With rVV10, we obtain for BaGa4Sn intermetallic (space group P3m1, trigonal) (remark: doubtful: it includes the strain energy of another functional's geometry) an enthalpy of mixing ΔH_mix from the P6/mmm end members BaSn5 and BaGa5 of 15.38 meV per atom.